Computed values

brownmillerite-type Ca₂Al₂O₅, Rh on the Al site (RhAl) (4-fold site), 1 in 8 by HSE06 -> calculated energy of the lowest unoccupied state relative to the highest occupied state 2.042 eV, net spin magnetisation per cell 2 Bohr magnetons, maximum local spin moment 1.160 Bohr magnetons
RbCaH₆N₃ (space group No. 15), neutral vacant H site (VH) (site 2 of 3), 44-atom cell by HSE06 -> calculated energy of the lowest unoccupied state relative to the highest occupied state 2.521 eV, net spin magnetisation per cell 1 Bohr magnetons, maximum local spin moment 0.293 Bohr magnetons
Cd2Hg2Se3Te (space group P3m1), P substituting for Se (next to 1 Cd and 3 Hg), 1 in 12 by PBEsol -> calculated energy of the lowest unoccupied state relative to the highest occupied state 0.000 eV
K₃Cd₃OCl₈ (space group No. 1), far pair by HSE06 -> calculated energy of the lowest unoccupied state relative to the highest occupied state 2.942 eV, net spin magnetisation per cell 2 Bohr magnetons, maximum local spin moment 0.863 Bohr magnetons
Pb5S3Se2 (space group Fmmm) by DSH+SOC -> calculated energy of the lowest unoccupied state relative to the highest occupied state 0.200 eV
HgZnSeTe (space group No. 156), neutral vacant Zn site (VZn) (next to 3 Se and 1 Te), 32-atom cell by r²SCAN+SOC -> calculated energy of the lowest unoccupied state relative to the highest occupied state 0.000 eV
SrV₂O₅ (space group No. 11), neutral vacant vanadium site (Va_{V}), 32-atom cell by PBEsol+SOC (remark: doubtful: the run may have ended in a false, metastable or unconverged electronic or spin state) -> calculated energy of the lowest unoccupied state relative to the highest occupied state 0.195 eV
CdHg3STe3 (space group Pmm2), Ag substituting for Cd, 1 in 4 by r2SCAN -> calculated energy of the lowest unoccupied state relative to the highest occupied state 0.000 eV
InGa6Sb7 (space group P1), neutral Sb vacancy (site 2 of 7), 28-atom cell by HSE06 -> calculated energy of the lowest unoccupied state relative to the highest occupied state 0.000 eV
MnFe₂Al (space group No. 139), W on the Fe site (WFe), 1 in 16 by r2SCAN (remark: doubtful: the moment doesn't fit the electron count, so bands are partly filled on this k-mesh) -> calculated energy of the lowest unoccupied state relative to the highest occupied state 0.000 eV
In₂AlAs₃ (space group No. 4), Pb on the Al site (PbAl), 1 in 4 by r²SCAN-L -> calculated energy of the lowest unoccupied state relative to the highest occupied state 0.000 eV
AgAsS (space group No. 62), Se on the As site (SeAs), 1 in 8 by r2SCAN -> calculated energy of the lowest unoccupied state relative to the highest occupied state 0.000 eV